First-principles data

## orthorhombic Ca₂GeS₄ in Fddd, no. 70, (001) surface plane, d_slab = 7.5 Å
r²SCAN+D3(BJ) results
electron affinity (EA): 3.7 eV